Formula  Case  Functional  Remark  Result
O vacancy with added H near the interface of SiO2 on Si(001) (model 2)  Si side of interface 1, d = 0.8 Å  HISS  one site in one model; not checked against measurements  binding energy (positive if bound) relative to a free H atom (Fermi level at the VBM of Si) 2.34 eV
W_In + H near the interface of amorphous Al2O3 on amorphous In3GaZn2O8  within non-crystalline In3GaZn2O8, 2.5 Å from interface no. 1  HSE06  one site in one model; not checked against measurements  binding energy (positive if bound) relative to a free H atom (charge +3 before and after) 2.34 eV